Computed values

When Sr3W2O9 (R-3m) is calculated with PBEsol, the Hill-averaged shear modulus GH is 65.88 GPa, the VRH Young's modulus is 167.5 GPa, the C11 is 239.8 GPa, the C12 is 78.11 GPa, the C13 is 68.73 GPa and the C33 is 196.1 GPa.
We ran MACE-MPA-0 (machine-learned potential) on NbRuPdCu (Pmmm) and found that its Hill-averaged shear modulus GH is 87.49 GPa, its VRH Young's modulus is 232.9 GPa, its Hill-averaged Poisson ratio is 0.331, its longitudinal wave velocity of the polycrystalline aggregate is 5.763 km s⁻¹, its polycrystalline shear wave velocity is 2.896 km s⁻¹ and its Debye temperature (elastic) is 396.7 K.
When HfSe2BrCl (P1) is calculated with PET-OMAD-S+D3(BJ) (machine-learned potential), the Hill-averaged shear modulus GH is 18.69 GPa, the VRH Young's modulus is 46.65 GPa, the largest normal-mode wavenumber at the simulation cell's Brillouin-zone center is 311.1 cm^-1, the mixing enthalpy with respect to P-1 HfSe2Cl2 and P-1 HfSe2Br2 is 4.645 meV per atom and the Hill-averaged Poisson ratio is 0.248.
We ran MACE-MPA-0 (machine-learned potential) on LaNi2Al3 (P6/mmm) and found that its Hill-averaged shear modulus GH is 54.66 GPa, its VRH Young's modulus is 138.1 GPa, its C11 is 156.2 GPa, its C12 is 57.39 GPa, its C13 is 70.31 GPa and its C33 is 169.3 GPa.
We ran PBEsol on alpha-stannous sulfide (under 1.5 GPa pressure) and found that its Hill-averaged shear modulus GH is 28.12 GPa, its VRH Young's modulus is 70.55 GPa, its Hill-averaged Poisson ratio is 0.254, its longitudinal wave velocity of the polycrystalline aggregate is 3.930 km s⁻¹ and its polycrystalline shear wave velocity is 2.256 km s⁻¹. Experiment gives SnS (Pnma) at ambient pressure a shear modulus of 14.5 GPa (ultrasonic pulse echo), a Young's modulus of 39.6 GPa (ultrasonic pulse echo), a Poisson's ratio of 0.37 (ultrasonic pulse echo), a longitudinal speed of sound of 3715 m/s (ultrasonic pulse echo) and a transverse speed of sound of 1701 m/s (ultrasonic pulse echo).
When ordered Mg0.25Cd0.75At2 (I-42m) is calculated with PET-MAD-S 1.6+D3(BJ) (machine-learned potential), the Hill-averaged shear modulus GH is 4.40 GPa, the VRH Young's modulus is 11.99 GPa, the largest normal-mode wavenumber at the simulation cell's Brillouin-zone center is 245.1 cm^-1, the mixing enthalpy with respect to P42/nmc MgAt2 and P42/nmc CdAt2 is 0.893 meV per atom and the Hill-averaged Poisson ratio is 0.361.
We ran MACE-MPA-0 (machine-learned potential) on Hf2Nb3V3S12 (P1) and found that its Hill-averaged shear modulus GH is 28.82 GPa, its VRH Young's modulus is 72.25 GPa, its largest normal-mode wavenumber at the simulation cell's Brillouin-zone center is 374.3 cm^-1, its Hill-averaged Poisson ratio is 0.254, its longitudinal wave velocity of the polycrystalline aggregate is 4.263 km s⁻¹ and its polycrystalline shear wave velocity is 2.450 km s⁻¹.
We ran PET-MAD-S 1.6+D3(BJ) (machine-learned potential) on YAsS2 (Cm) and found that its Hill-averaged shear modulus GH is 16.88 GPa, its VRH Young's modulus is 43.59 GPa, its Hill-averaged Poisson ratio is 0.292, its longitudinal wave velocity of the polycrystalline aggregate is 4.024 km s⁻¹, its polycrystalline shear wave velocity is 2.182 km s⁻¹ and its Debye temperature (elastic) is 242.5 K.
When ordered HgS0.6Te0.4 (R3m) is calculated with PET-OMAD-S (machine-learned potential), the Hill-averaged shear modulus GH is 12.72 GPa, the VRH Young's modulus is 35.04 GPa, the C11 is 67.25 GPa, the C12 is 37.06 GPa, the C13 is 34.32 GPa and the C33 is 82.36 GPa.
When ordered Ga0.2In0.8N (Imm2) is calculated with PET-OMat-S+D3(BJ) (machine-learned potential), the Hill-averaged shear modulus GH is 62.62 GPa, the VRH Young's modulus is 162.4 GPa, the Hill-averaged Poisson ratio is 0.297, the hardness (Vickers, empirical estimate) is 9.456 GPa, the longitudinal wave velocity of the polycrystalline aggregate is 5.683 km s⁻¹ and the polycrystalline shear wave velocity is 3.056 km s⁻¹.
We ran MACE-MPA-0 (machine-learned potential) on Mg2Pd3Zn (P4/mmm) (remark: doubtful: it relaxed to a cell whose proportions differ from the given one's by over 8%) and found that its Hill-averaged shear modulus GH is 33.41 GPa, its VRH Young's modulus is 90.02 GPa, its C11 is 115.8 GPa, its C12 is 91.74 GPa, its C13 is 88.48 GPa and its C33 is 114.3 GPa.
We ran EAM (force field) on ordered Ta2W0.5Mo0.5 (Amm2) and found that its Hill-averaged shear modulus GH is 85.44 GPa, its VRH Young's modulus is 226.3 GPa, its largest normal-mode wavenumber at the simulation cell's Brillouin-zone center is 209.2 cm^-1, its mixing enthalpy with respect to Cmmm W5Mo and Cmmm Ta5Mo is -5.613 meV per atom, its Hill-averaged Poisson ratio is 0.325 and its longitudinal wave velocity of the polycrystalline aggregate is 4.509 km s⁻¹.